Simulation summary

r2SCAN+rVV10 gives Bi₂Ru₂O₇(110)/InGaAs₂(100) [zincblende (110)] (remark: this method failed a lab check: work of separation) an ideal work of separation (W_sep) of 1.03 J/m².

r2SCAN + spin-orbit coupling gives Au₃TiLa₂Ge₄ (P4̄m2) a magnetocrystalline anisotropy constant of 0.073 MJ/m³ and a magnetic anisotropy energy (MAE) of 0.096 meV per magnetic atom.

r²SCAN gives the 193Ir Mössbauer effect in Ir₂Rh₄Ni₃ (C2/m) an Ir quadrupole splitting of 0.67 mm/s, an EFG V_zz (Ir) of 4.22 ×10²¹ V/m² and a quadrupole asymmetry parameter for iridium of 0.45.

r²SCAN gives AuAgHf (P4/mmm) an EFG V_zz (Ag) of -1.19 ×10²¹ V/m², an EFG V_zz (Au) of -2.83 ×10²¹ V/m², a quadrupole asymmetry parameter for gold of 0.00, an Au quadrupolar coupling magnitude of 37.5 MHz and a highest Au NQR frequency of 18.7 MHz.

r²SCAN predicts that MoNbTi₂ (F4̄3m) has a B/G of 6.03.

r2SCAN with HSE06 band edges predicts that Bi vacancy in tetragonal scheelite BiVO4 (I41/a) has a charge-state transition level (+/3−) referenced to the VBM of 0.88 eV and a charge-state transition level (+/3−) under the CBM of 2.41 eV.

r2SCAN + spin-orbit coupling gives CoFe₄SiB₂ (I4/mcm) an orbital magnetic moment of silicon with spins along the a axis of -0.002 μ_B and an orbital magnetic moment of boron with spins along the a axis of -0.002 μ_B.

r²SCAN gives the 197Au Mössbauer effect in Au₂Pd₃Mn₃ (Cmmm) an Au quadrupole splitting of 1.46 mm/s, an EFG V_zz (Au) of 12.2 ×10²¹ V/m² and a quadrupole asymmetry parameter for gold of 0.92.

HSE06 gives O on Sb's site in Ga4SbAs3 (P-43m) a charge-state transition level (+/−) referenced to the VBM of 0.68 eV and a charge-state transition level (+/−) under the CBM of 0.18 eV.

r2SCAN + spin-orbit coupling predicts that WMo2Br12 (P-31m) has a Mo orbital magnetic moment (spin quantization axis along c) of -0.013 μ_B and a Mo orbital magnetic moment (spin quantization axis along [1 1̄ 0]) of -0.013 μ_B.

r2SCAN with HSE06 band edges predicts that F_O in Hf₃Y₄O₁₂ (P1̄) (site 2i at 0.48 0.12 0.41, in the growth that favours it most) (remark: further charges may be stable) has a ΔH_f (E_F = E_VBM + E_g/2) of -0.82 eV.

r²SCAN gives Mn2N (Cmcm) (remark: metallic, and in good metals electrons carry most of the heat) a B/G of 1.17, a speed of longitudinal sound waves of 6.35 km/s, a shear sound velocity of 4.02 km/s, a mean sound velocity v_m of 4.42 km/s, a Debye temperature (Θ_D) of 590 K and a minimum lattice thermal conductivity κ_min of 1.6 W m⁻¹ K⁻¹.

a learned potential gives amorphous Se₀.₇₇Sb₀.₂₃ (remark: the network and its density may be an artifact of the potential) an average number of nearest neighbors per atom of 2.306.

r2SCAN+rVV10 gives SrBa₃S (Pm3̄m) a plasma frequency of 1.78 eV, a Fermi velocity v_F (rms) of 2.33 ×10⁵ m/s and a bulk resistivity × electron mean free path of 38.7 ×10⁻¹⁶ Ω m².

HSE06 + spin-orbit coupling predicts that Bi₃Ba₄SbO₁₂ (C2/m) has a Seebeck coefficient α at 600 K without doping of -125 μV/K.

r2SCAN with HSE06 band edges predicts that Mn on Ga's site in Lu5GaS9 (P-1) (in the growth that favours it most) has an E_f(q = +2, E_F = E_VBM) of 0.49 eV, an E_f(q = +1, E_F = E_VBM) of 0.47 eV and an E_f(q = 0, E_F = E_VBM) of 0.95 eV.

r²SCAN gives Al₃RhCo₂ (P4/mmm) a Θ_CW of 46 K.

r2SCAN + spin-orbit coupling predicts that PtPdNiMn (Pmmm) has a magnetocrystalline anisotropy constant of 0.22 MJ/m³ and a magnetic anisotropy energy (MAE) of 0.038 meV per magnetic atom.

r2SCAN+rVV10 with HSE06 band edges predicts that a ScAl₃(100)/BiInO₃(110) stack (remark: this method failed a lab check: a barrier's change between two metals on one substrate) has an electron barrier height of 0.96 eV.

r2SCAN+rVV10 gives Np₂PbCs₂Se₆ (C2/m) a Bader partial charge averaged over Cs sites of 0.80 e, a Bader partial charge averaged over Pb sites of 0.95 e, a Bader partial charge averaged over Np sites of 1.91 e and a Bader partial charge averaged over Se sites of -1.06 e.

r²SCAN predicts that Ga₃Pt₂IrLa₃ (P6̄2m) has an EFG V_zz (Ir) of -20.8 ×10²¹ V/m² and a quadrupole asymmetry parameter for iridium of 0.00.

r²SCAN predicts that the 197Au Mössbauer spectrum of La5Pt4Au (Immm) has an Au quadrupole splitting of 0.79 mm/s, an EFG V_zz (Au) of 7.40 ×10²¹ V/m² and a quadrupole asymmetry parameter for gold of 0.18.

r²SCAN predicts that CuCoTi (Cmcm) has a mean spins by Hirshfeld partitioning (Co) of 0.96 μB.

r²SCAN gives La2Ir2Cu (Immm) a quadrupole asymmetry parameter for lanthanum of 0.01, an EFG V_zz (Ir) of 38.8 ×10²¹ V/m² and a quadrupole asymmetry parameter for iridium of 0.64.